Simulation summary

Within r2SCAN, Cd substituting for Al in Hf6PtAl2 [P-62m] (1 in 6) is found to have a density of states N(E) averaged over approximately E_F ± 0.4 eV of 0.843 states/eV per atom. Within r²SCAN+D3(BJ), tetragonal RbNa₂TaSe₄(1 0 0) surface [I4̄2m] (11.3 Å thin film) is found to have an IP of 6.04 eV. Within r2SCAN, a neutral missing Ga atom in trigonal Sc₃NiGa₃Si₂ [P31m] (27-atom supercell) is found to have a density of states N(E) averaged over approximately E_F ± 0.4 eV of 0.395 states/eV per atom. Within HSE06, rhombohedral CaZnSbH(112̄0) surface [R3̄m] (6.5 Å thin film) is found to have a theoretical smallest direct gap of 1.545 eV. orthorhombic W₃ReSe₄Te₄ [Imm2] was studied in r²SCAN+D3(BJ), where its bulk modulus B equals 43 GPa. D022 VPd₃ was studied in LDA, where its density of states N(E) averaged over approximately E_F ± 0.4 eV equals 0.989 states/eV per atom and its largest local spin magnetic moment μ_spin equals 0.016 Bohr magnetons. Within r2SCAN, orthorhombic ordered Mo₁.₅W₁.₅Al₄ [Amm2] is found to have a density of states N(E) averaged over approximately E_F ± 0.4 eV of 0.611 states/eV per atom. hexagonal Ca₂Mg₃Ir(101̄0) surface [P6₃/mmc] (10.2 Å thin film) was studied in HSE06, where its density of states N(E) averaged over approximately E_F ± 0.2 eV equals 0.530 states/eV per atom. Within LAK, triclinic CdBiAsO₅ [P1̄] is found to have an electron band mass of 1.13 m0. A neutral missing Cu atom in haydeeite (MgH₆Cu₃O₆Cl₂) (36-atom supercell) was studied in PBEsol+SOC, where its total spin moment m_s of the cell equals 2.904 Bohr magnetons, its largest local spin magnetic moment μ_spin equals 0.556 Bohr magnetons and its magnitude of the largest atomic orbital magnetic moment equals 0.051 Bohr magnetons. Within MACE-MPA-0 (machine-learned potential), tetragonal ScTa₂Ga₄ [I4/mmm] is found to have a volume per atom of 17.2 Å3/atom. Within optB88-vdW, the (110) surface of Cs2TiF6 [Fm-3m] (9.5 Å film) is found to have an IP of 8.36 eV. Fe2Co5Ni4Pd [C2/m] was studied in HSE06, where its largest local spin magnetic moment μ_spin equals 3.357 Bohr magnetons. Within HSE06, a neutral Bi vacancy in Sr3Bi2 [R-3c] (30-atom cell, Bi-rich) (remark: doubtful: it includes the strain energy of another functional's geometry) is found to have a defect formation energy of 3.36 eV. Within PBEsol, a (10-10) film of CaAuSb (about 8 Å thick, with In for the outermost Au) is found to have an electron work function of 4.53 eV. Within HSE06, a W substitutional on Ti (site 2 of 3) in tetragonal Ti₄Mo₃Al₉ [P4/mmm] (site fraction 1/8) is found to have a density of states N(E) averaged over approximately E_F ± 0.4 eV of 0.405 states/eV per atom. ZrGeSSe3 [Cmc21] was studied in vdW-DF3-opt1 (remark: doubtful: it includes the strain energy of another functional's geometry), where its E_form equals -0.87 eV/atom. Within r²SCAN+D3(BJ)-ATM, tetragonal TiPd₆Bi [P4/mmm] is found to have a density of states N(E) averaged over approximately E_F ± 0.4 eV of 0.492 states/eV per atom. Within TASK, Sm substituting for Ce in CeMnNi4 [F-43m] (1 in 4) (remark: doubtful: the run may have ended in a false, metastable or unconverged electronic or spin state) is found to have a spin polarization near the Fermi level of -18.30 % and a total spin moment m_s of the cell of 26.33 Bohr magnetons. Within SOGGA, orthorhombic MoPd₂(1 1 0) surface [Cmcm] (8.3 Å thin film) is found to have an electron work function of 4.15 eV. Within AK13, a Mg substitutional on Zn (site 1 of 3) in rhombohedral Cd₃HgZn₃Te₇ [R3m] (site fraction 1/9) is found to have a theoretical largest spacing between adjacent energy levels near the Fermi level of 1.212 eV and a theoretical energy of the lowest unoccupied state relative to the highest occupied state of 1.212 eV. A neutral missing Ba atom in tetragonal BaMg₂Ag₄ [I4/mmm] (28-atom supercell) was studied in AM05, where its density of states N(E) averaged over approximately E_F ± 0.4 eV equals 0.368 states/eV per atom. The (0001) surface of Sc4Pt2Ag [R-3m] (22.2 Å film) was studied in r2SCAN, where its density of states N(E) averaged over approximately E_F ± 0.2 eV equals 0.691 states/eV per atom. A neutral Y-on-Ga antisite defect (5-fold site) in tetragonal YGa₆ [P4/nbm] (Ga-rich limit, 28-atom supercell) was studied in LDA (remark: doubtful: it includes the strain energy of another functional's geometry), where its defect formation energy equals 3.25 eV. Within HSE06, monoclinic Pb₄Sn₄Te₅Se₃ [Cm] (remark: doubtful: it includes the strain energy of another functional's geometry) is found to have an E_form of -0.38 eV/atom. Within r2SCAN, In substituting for Ge (site 4 of 5) in Ge5C [P-3m1] (1 in 40) (remark: doubtful: the k-mesh, or the interpolation on it, may be too coarse) is found to have an average of the 4 shortest interatomic distances from the doping site of 2.549 Å. Within BLYP+D3(BJ), tetragonal RbNaO(1 0 0) surface [P4/nmm] (10.1 Å thin film) (remark: doubtful: it includes the strain energy of another functional's geometry) is found to have a surface energy of 0.97 J/m2. tetragonal YbNi₂Si₂ [I4/mmm] was studied in HSE06, where its theoretical energy band gap equals 0.00 eV. Ti2Co5Ag3 [P3m1] was studied in PBEsol+DMFT, where its long-time d-shell moment in the paramagnet (maximum over sites) equals 1.494 Bohr magnetons and its instantaneous d-shell moment (maximum over sites) equals 1.828 Bohr magnetons. tetragonal CrB(1 0 0) surface [I4₁/amd] (7.2 Å thin film) was studied in SevenNet-l3i5 (machine-learned potential), where its surface energy equals 3.80 J/m2. An In substitutional on Ir (site 2 of 2) in tetragonal Zr₂CrIr₂CuAl₂ [P4̄m2] (site fraction 1/8) was studied in r2SCAN, where its substitutional energy equals 3.31 eV. A (0001)-oriented film of EuHg₃ (t ≈ 8 Å, outermost Eu atoms replaced with La) was studied in LDA, where its largest local spin magnetic moment μ_spin equals 7.064 Bohr magnetons.